TS(CuI + Si$_2$H$_6$ → Cu(SiH$_3$) + SiH$_3$I, gas-phase silylation), via the spin-singlet route by ωB97X-D3(BJ) -> breaking Cu–I bond length 2.41 Å, Cu-I Mayer bond order (breaking bond) 0.81, d(Si–Si) of the breaking bond 3.16 Å, breaking-bond Si-Si bond order (Mayer) 0.16, forming Cu–Si bond length 2.28 Å, BO_Mayer(Cu–Si) of the forming bond 0.82
encounter complex in the gas-phase silyl-transfer reaction between CuI and Si$_2$H$_6$ yielding Cu(SiH$_3$) and SiH$_3$I, spin singlet by ωB97X-D3(BJ) -> length of the Cu–I bond that is cleaved in the reaction 2.38 Å, Cu-I Mayer bond order (bond broken by the reaction) 1.06, Si–Si distance (breaking bond) 2.35 Å, Mayer bond order of the silicon–silicon bond that breaks during the reaction 0.88, Cu–Si distance (bond formed in the reaction) 2.41 Å, Mayer bond index of the Cu-Si bond that the reaction creates 0.47
protonolysis reaction CuI(g) + HCOOH(g) → Cu(HCOO)(g) + HI(g) by ωB97X-D3(BJ) -> distance between the Cu and I atoms of the reacting bond in the first reactant 2.37 Å, MBO(Cu–I) for the reacting bond in the first reactant 1.04, net charge on the Cu atom in reactant 1 by Hirshfeld partitioning 0.36 e, r(H-O) for the reacting bond of reactant 2 0.97 Å, Mayer bond order (MBO) of the reactive H–O bond in the second reactant 0.95
prereaction complex for the insertion CuI(g) + SiH$_2$(g) → Cu(SiH$_2$I)(g), spin singlet by ωB97X-D3(BJ) -> length of the Cu–I bond that is cleaved in the reaction 2.39 Å, Cu-I Mayer bond order (bond broken by the reaction) 1.03, Cu–Si distance (bond formed in the reaction) 2.19 Å, Mayer bond index of the Cu-Si bond that the reaction creates 1.03, Si–I distance (bond formed in the reaction) 4.58 Å, Mayer bond index of the Si-I bond that the reaction creates 0.08
transition state of the gas-phase abstraction CuI + H → Cu + HI, reaction path with spin multiplicity 2 by ωB97X-D3(BJ) -> breaking Cu–I bond length 3.24 Å, Cu-I Mayer bond order (breaking bond) 0.23, forming H–I bond length 1.70 Å, BO_Mayer(H–I) of the forming bond 0.74